Simulation summary

| Formula | System | Method | Remark | Result |
|---|---|---|---|---|
| amorphous SiO2 film surface with an areal OH density of 4.1/nm² | reaction O-[C4H12NSi]* + MoF6 → O-MoF5* + [C4H12NSi]F at a full inhibitor layer of bis(dimethylamino)dimethylsilane (bound by SiMe2(NMe2)2 + H* → SiC4H12N* + C2H7N; 2.1 per nm²), 1.45 nm² cell, gas at 10 Pa | transition-state theory on rev-vdW-DF2//r2SCAN+rVV10 | not checked against measurements; one patch of a glass that a learned potential made; the slab has a lower form; with estimated vibrations | log10 of the rate constant of the reaction from the adsorbed state in s⁻¹ (400 °C) -5.0 |
| amorphous InGaZnO4 | Ga atom (bonded to 4 O; 3.50 Å from the defect) at an O vacancy holding two H (charge +2; as one H on metal and a hydroxyl; the missing O was bonded to 1 Ga and 3 Zn; nearest metals Zn at 1.8 Å, Zn at 1.9 Å, Zn at 2.7 Å, Ga at 3.1 Å and In at 3.4 Å) | DFT-r2SCAN | not checked against measurements; a learned potential made the glass; without the cell's charged background, about 0.2 eV higher per unit of positive charge; with the core hole its sign may differ | initial-state Ga 1s binding-energy shift (relative to its element's mean in the defect-free film) -0.18 eV; initial-state Ga 1s binding-energy shift (relative to the same atom without the defect) -0.09 eV |